Crystal  Case  Method  Remark  Band centre of the second-lowest Ti d impurity band in the conduction band above the VBM [eV]  Bottom of the second-lowest titanium d level in the conduction band above the valence band edge [eV]  Highest energy of the second Ti d-like level from the bottom in the conduction band above the top of the valence band [eV]  Occupation of the second Ti d level from the bottom within the conduction band [%]  Ti weight of the second-lowest Ti d level in the CB [%]
heavily titanium-doped 4H-SiC (P6_3mc) with 1.56% silicon-site substitution (7.6×10²⁰ cm⁻³)  neutral dopants periodically arranged on quasi-cubic sites (4 C neighbors, symmetry 3m), undoped lattice constants from r2SCAN, SOC omitted  TASK on r2SCAN geometries  not checked against measurements; another form is close in energy, and other methods may prefer it  4.13  3.95  4.42  0.0  37
Zn₂SnO₄ (P₄₁₂₂) with 12.5% Ti substitution for Sn (1.5×10²¹ cm⁻³)  periodic dopants in the neutral charge state, lattice vectors of the r2SCAN-relaxed undoped host, spin-orbit effects omitted  r2SCAN  not checked against measurements  5.66  5.23  6.05  0.0  42
Ti-doped Si (Fd-3m, 3.12 at.% substitutional Ti, 1.5×10²¹ cm⁻³)  periodic dopants in the neutral charge state, lattice vectors of the r2SCAN-relaxed undoped host, spin-orbit effects omitted  HSE06 on r2SCAN geometries  not checked against measurements  2.03  1.88  2.16  0.0  61